With transition-state theory on rev-vdW-DF2//r2SCAN+rVV10, we obtain for Hf(NO3)4 adsorbed on non-crystalline SiO2 with 4.1 surface OH groups per square nanometer (A = 1.45 nm² per cell) (remark: not checked against measurements; one patch of a glass that a learned potential made; the slab has a lower form) an Arrhenius Ea for molecular desorption at 250 °C of 1.22 eV, a lg(k_des/s⁻¹), molecular desorption, T = 150 °C of 6.2, a lg(k_des/s⁻¹), molecular desorption, T = 250 °C of 9.0, a lg(k_des/s⁻¹), molecular desorption, T = 350 °C of 10.8 and a lg(k_des/s⁻¹), molecular desorption, T = 450 °C of 12.2.
Calculations on EtI adsorbed on hydroxylated monoclinic ZrO2(-111), with 4.5 bridging OH per nm² (non-dissociative adsorption, θ = 0.75 nm⁻²) with r2SCAN+rVV10 yield a shortest bond from adsorbate I to surface Zr of 3.24 Å, a largest Δr(C–H) upon adsorption of 0.003 Å, a largest Δr(I–C) upon adsorption of 0.001 Å and a largest change in carbon-carbon bond length on adsorption of 0.000 Å.
With rev-vdW-DF2, we obtain for SiH3I/C54-TiSi2(111) (Si-terminated) (remark: a pose with a barely broken bond is lower; some starts fell apart, so it may be short-lived) a change in zero-point energy upon adsorption of 0.02 eV, a sum of net atomic Bader charges over the adsorbate of -0.01 e, a ΔΦ (after minus before adsorption) at one adsorbate per 1.36 nm² of -0.14 eV and a largest harmonic frequency of the adsorbed species of 2185 cm⁻¹.
Calculations on dicarbonyl(methylcyclopentadienyl)(nitrosyl)molybdenum adsorbed on a full inhibitor layer of aniline (bound by aniline + OH* → C6H6N* + H2O; 4.5 per nm²) on non-crystalline Al2O3 with 7.2 surface OH groups per square nanometer (A = 1.11 nm² per cell) with rev-vdW-DF2//r2SCAN+rVV10 (remark: not checked against measurements; one patch of a glass that a learned potential made; the slab has a lower form) yield an adsorption energy of the intact molecule, negative when bound of -0.53 eV.
Calculations on interfacial Mn at coincident Mo(110)/3C-SiC(111) (Si-terminated) (one impurity atom per 0.84 nm², near-coincidence match of 6:5 surface cells, in-plane rotation 19.5°, misfit accommodated by straining SiC 2.3% and 0.2%) with DFT-PBEsol (remark: the same calculation in r2SCAN missed its lab check; an idealized interface, with no sites tried inside the SiC) yield a solute-induced change in the work of separation per solute atom in the Rice-Wang model, solute on the Mo side after fracture (negative = embrittling) of -0.18 eV.
With r2SCAN+rVV10//rev-vdW-DF2, we obtain for CH3NCH2 adsorbed on Mo/Si-terminated tetragonal MoSi2(110) (remark: the same calculation in rev-vdW-DF2 missed its lab check) a binding energy to the surface (negative if bound) of -2.36 eV and a formation energy w.r.t. CH4(g) + NH3(g) + H2(g) of 1.14 eV.
Calculations on a Ga atom (bonded to 4 O; 3.77 Å from the defect) at interstitial H (charge +1; as a hydroxyl; nearest metals Zn at 2.4 Å, Ga at 2.6 Å, Ga at 2.6 Å, Zn at 2.8 Å and Zn at 2.8 Å) in amorphous Ga-Zn mixed oxide with a molar Ga-to-Zn ratio of 5:1 with HSE06 on r2SCAN geometries (remark: such values missed their lab check; a learned potential made the glass) yield a ⁷¹Ga quadrupolar coupling constant C_Q of 26.9 MHz.
With r2SCAN+rVV10, we obtain for the reaction Ru(dmbd)(CO)3 → C9H9O3Ru* + H* (by C-H scission; Ru(dmbd)(CO)3 = tricarbonyl(2,3-dimethylbutadiene)ruthenium) at a full inhibitor layer of 3-hexyne (bound by hexyne → C6H9* + ½ H2; 3.2 per nm²) on Ru (0001), bare (A = 1.57 nm² per cell) (remark: the inhibitors move aside, over an unknown barrier) a q_Bader of the reacting C atom at the transition state of -0.09 e and a q_Bader of the reacting H atom at the transition state of -0.17 e.
With HSE06 on r2SCAN+rVV10 geometries, we obtain for Ca-doped, O-deficient Pca2_1 Hf0.5Zr0.5O2 with Ca on 3.12% of cation sites and O vacancies on 1.56% (charge-compensating) plus 1.56% (uncompensated) of the O sites (zero stress, one Zr16Hf15CaO62 SQS supercell, coherent switching path through the t-phase) a calculated band gap (at the transition state) of 2.30 eV.
With DFT-r2SCAN, we obtain for the Ar interstitial in Al3Sc (#221) (kick-out configuration with Ar on the Al site, P_Ar = 1 bar, in the absence of compound formation) (remark: not checked against measurements; the small cell strains the interstitial, raising its energy) a log10 of the argon solubility (atoms per host atom) at 100 °C of -113.8, a log10 of the argon solubility (atoms per host atom) at 400 °C of -65.7 and a log10 of the argon solubility (atoms per host atom) at 800 °C of -43.4.
Calculations on the decomposition of surface-bound CH3CH2CH2CH2 to surface-bound CH3CH2CHCH2 and hydrogen adatom on Rh(111) with harmonic transition-state theory on r2SCAN+rVV10//rev-vdW-DF2 (remark: the same calculation in rev-vdW-DF2 missed its lab check on barriers; the slab's lower magnetic state isn't used) yield a log10 kf(200 °C) in s⁻¹ of 11.5, a log10 kf(300 °C) in s⁻¹ of 11.8, a log10 kf(400 °C) in s⁻¹ of 12.0 and a log10(k_rev/s⁻¹) at 300 °C, per site at unit coverages of 6.5.
With transition-state theory on ωB97M-V//PBE0-D3(BJ), we obtain for the gas-phase reaction Mg(NiPr2)2 → MgH(NiPr2) + iPrN=CMe2 (remark: not checked against measurements; the saddle lies below the separated products) a log10 of the HPL rate constant k∞ in s⁻¹ at 200 °C of -0.4, a log10 of the HPL rate constant k∞ in s⁻¹ at 300 °C of 2.0 and a log10 of the HPL rate constant k∞ in s⁻¹ at 400 °C of 3.7.
With RPBE//rev-vdW-DF2, we obtain for the decomposition of surface-bound Si2H6 to surface-bound SiH3SiH2 and hydrogen adatom on Cu(111) (remark: it probably has a faster way to split) an ETS relative to the gas-phase reactant of 0.21 eV.
With LAK on r2SCAN geometries, we obtain for an O atom (bonded to 1 In and 2 Zn; 2.09 Å from the defect) at an O vacancy holding two H (charge 0; as two H on metals; the missing O was bonded to 1 In, 1 Ga and 2 Zn; nearest metals Ga at 1.9 Å, Zn at 2.1 Å, Zn at 3.1 Å, In at 3.3 Å and In at 3.4 Å) in a-InGaZnO4 cooled at a rate of 270 × 10¹² K/s (remark: such values missed their lab check; a learned potential made the glass; includes a lasting rearrangement of the glass) an electric quadrupole coupling constant C_Q of the O-17 nucleus of -4.52 MHz.
Calculations on gaseous SiF2I2 (10 Pa in 100 Pa of N2) with unimolecular rate theory on r2SCAN-D4//PBE0-D3(BJ) (remark: the same calculation in ωB97M-V missed its lab check on main-group rates) yield an upper bound on the total one-step unimolecular decomposition rate constant, as log10(k/s⁻¹), at 100 °C of -25.0, an upper bound on the total one-step unimolecular decomposition rate constant, as log10(k/s⁻¹), at 200 °C of -16.8, an upper bound on the total one-step unimolecular decomposition rate constant, as log10(k/s⁻¹), at 300 °C of -11.5, an upper bound on the total one-step unimolecular decomposition rate constant, as log10(k/s⁻¹), at 400 °C of -7.9 and a temperature at which the upper bound on the total single-step unimolecular decomposition rate constant reaches 0.01 s⁻¹ of 685 °C.
With ωB97M-V//ωB97X-D3(BJ), we obtain for gaseous AlBr2(PMe3) (name: dibromo(trimethylphosphine)aluminium) (remark: not checked against measurements) an ionization energy (adiabatic) of 5.55 eV.
With rev-vdW-DF2, we obtain for subsurface interstitial H under the stepped Mo(321) surface (1.8 H atoms/nm², most stable site up to 2.15 Å deep) a H vib. freq. (fixed host, min. of 3 modes) of 1009 cm⁻¹, a middle of the three vibrational frequencies of H (host atoms fixed) of 1370 cm⁻¹ and a frozen-host frequency of the hardest of the three vibrational modes of the hydrogen atom of 1494 cm⁻¹.
With DFT-PBEsol, we obtain for t-phase ZrO2 (P42/nmc) with 12.5% Lu (cation-site basis) and 3.12% compensating O vacancies (O-site basis) (zero stress, one Zr28Lu4O62 special quasirandom structure (SQS)) (remark: not checked against measurements) a shortest lattice parameter of the pseudocubic cell of 5.093 Å, an intermediate pseudocubic lattice constant of 5.098 Å and a longest pseudocubic lattice constant of 5.134 Å.
Calculations on InTaSe2 (#187) (after r2SCAN structural relaxation) with DFT-PBEsol (remark: the lattice has imaginary phonons at 295 K in one or more functionals) yield a ⟨vF⟩ of 5.71 ×10⁵ m/s.
With rev-vdW-DF2//r2SCAN+rVV10, we obtain for H2 adsorbed on TiO2 (amorphous, 4.1 OH/nm²) with the adsorbate from O-H* + Ru(PhEt)(Et-chd) → O-Ru(PhEt)(Et-chd·H)* (A = 1.46 nm² per cell) (remark: not checked against measurements; one patch of a glass that a learned potential made; the precursor's own reaction is doubtful) an adsorption energy of the intact molecule, negative when bound of -0.10 eV.
With DFT-r2SCAN, we obtain for tin-doped wurtzite Zn0.67Mg0.33O (4.17% of the cation sites) with 4.17% compensating cation vacancies (zero stress, one Zn28Mg16Sn2O48 special quasirandom structure (SQS)) (remark: the same calculation in r2SCAN+rVV10 missed its lab check) a basal-plane high-frequency permittivity ε∞,11, 3 ∥ c of 3.61 and an ε∞,∥ of 3.70.
With DFT-r2SCAN, we obtain for Co_Cd at the (0001) I2 stacking fault in CdSe (#186) (defect charge of 0) (remark: not checked against measurements) a ΔE_seg (site adjacent to the fault plane, nearest position, negative = segregation favored) of -0.016 eV and a change in fault energy per 1% of sites, estimated for a dilute random solid solution of -0.4 mJ/m².
With r2SCAN on r2SCAN+rVV10 geometries, we obtain for a Cl atom (bonded to 3 La of the surface) of the adsorbed product of the step MoO2Cl2 → MoO2Cl* + Cl* on La2O3(0001) (hexagonal phase, clean surface) (surface coverage 0.83 nm⁻²) (remark: the product may have lower forms) a Bader atomic charge q(Cl) in the electronic ground state of -0.76 e.
Calculations on a Zn atom (bonded to 3 O and 1 H; to 4 O without the defect; 1.72 Å from the defect) at an O vacancy holding one H (charge -1; as H on metal; the missing O was bonded to 1 In, 1 Ga and 1 Zn; nearest metals In at 1.7 Å, In at 2.0 Å, In at 2.3 Å, Zn at 2.3 Å and Zn at 3.7 Å) in a-InGaZnO (In:Ga:Zn = 5:1:6) with HSE06 on r2SCAN geometries (remark: such values missed their lab check; a learned potential made the glass; the structure isn't a minimum in HSE06; metals trap two of the electrons, and in HSE06 such forms are almost never as stable as charge +1) yield a C_Q(⁶⁷Zn) of 34.0 MHz.
Calculations on a full inhibitor layer of phenol (bound by phenol → C6H5O* + ½ H2) on W (110), bare (1.48 nm² slab cell, inhibitor loading 2.7 molecules/nm²) with r2SCAN+rVV10 (remark: this method missed its lab check on layers' densities and losses) yield a layer-averaged reaction energy per molecule of -3.07 eV and a reaction energy of putting back the most weakly held molecule of -1.72 eV.
Calculations on an O atom (neighbours In at 2.11 Å (which has 5 O), In at 2.25 Å (6 O), In at 2.25 Å (5 O), In at 2.30 Å (5 O)) in amorphous In-Ga-Zn oxide (In:Ga:Zn = 10:1:1) (defect-free, quenched sample 4, 1 eV broadening, energy scale calibrated to ZnO's measured peak) with r2SCAN with half a core hole (remark: not checked against measurements; a learned potential made the glass) yield an O K-edge σ_abs at peak 1 of 2 of 1.32 Mb and an absolute height of the 2nd of 2 peaks in the oxygen K-edge absorption spectrum of 1.03 Mb.
Calculations on the aqueous half-reaction [MoOF3(OH)(H2O)] + H⁺ + e⁻ ⇌ [MoOF3(H2O)2] with ωB97M-V/SMD//B3LYP-D4 with no outer waters (remark: this method missed its lab check; the method's mean absolute error on like measurements is 0.49 V) yield a standard electrode potential relative to the standard hydrogen electrode (SHE) of 0.82 V.
With ωB97M-V/SMD//B3LYP-D4, we obtain for the intermediate in the aqueous cleavage of the Si-H bond of Si-H on the dimer of a nine-atom cage cut from Si(100) and capped with H (a cluster model of silicon) by HF2⁻ (3 further explicit waters, etchant at 1 mol/L, associative path; at this point: adduct) a Wiberg bond index (WBI) for the Si-H bond to the departing group of 0.89, an intrinsic atomic orbital (IAO) charge on the Si center of 0.37 e, an IAO charge on the leaving H of -0.15 e and a Wiberg bond index (WBI) for the new Si-F bond of 0.26.
With r2SCAN+rVV10, we obtain for a freestanding (-111)-oriented monoclinic ZrO2 (P21/c) thin film with a thickness of 6 cation layers (Al-doped in the first subsurface cation layer, 2 Al on Zr sites and 1 oxygen vacancy per 44 Å², unpassivated) (remark: not checked against measurements; the k-mesh can miss a band edge) an ionization energy of the surface near the dopants of 6.64 eV, an IE (face away from the dopants) of 6.85 eV, an electron affinity (E_vac − EC), near-dopant face of 2.60 eV, an EEA at the face opposite the dopant side of 2.81 eV and a calculated band gap (counting any surface states) of 4.04 eV.
With B3LYP-D4/C-PCM with no outer waters, we obtain for [OsO4(OH)2]²⁻(aq) (distorted octahedron, spin multiplicity 1) a bond distance d(O–H) for the H with the most positive atomic charge of 0.968 Å, a vibrational zero-point energy of 100.4 kJ/mol and a coordination number of the Os center of 6.
Calculations on a Ga atom (with a share of the trapped electrons; neighbours O at 1.94, 1.97, 1.97 and 2.09 Å; nearest metal Ga at 2.41 Å; 2.52 Å from the defect) at interstitial H (charge -1; as a hydroxyl; nearest metals Ga at 2.5 Å, Ga at 2.5 Å, Zn at 2.9 Å, Ga at 3.0 Å and Ga at 3.2 Å) in amorphous Ga-Zn mixed oxide with a molar Ga-to-Zn ratio of 2:1 with HSE06 ΔSCF on r2SCAN geometries (remark: not checked against measurements; a learned potential made the glass; metals trap two of the electrons, and in HSE06 such forms are almost never as stable as charge +1; includes a lasting rearrangement of the glass; without the cell's charged background, about 0.2 eV higher per unit of positive charge) yield a core-electron binding energy shift ΔCEBE of Ga 2p from the Ga mean in the defect-free film of -0.46 eV.
With PBEsol ΔSCF on r2SCAN geometries, we obtain for a substitutional Ca impurity at the Ga site in monoclinic Ga2O3 (charge -1, on the Ga site with 6 O at 1.94 to 2.07 Å, atom: Ga with 6 O at 1.89 to 2.07 Å, 3.1 Å from the defect) (remark: such values missed their lab check, which had only other elements) a Ga 2p XPS chemical shift vs. the equivalent site in the defect-free crystal of -0.49 eV and a Ga 2p binding energy minus its site-averaged value in the defect-free lattice of -0.55 eV.